Simulation summary

Within HSE06, Ra2Ba2O(O2)3 [#65] is found to have a computed E_g^dir of 3.70 eV.
TaSbO4F2 [#5] was studied in HSE06, where its computed E_g^dir equals 4.61 eV.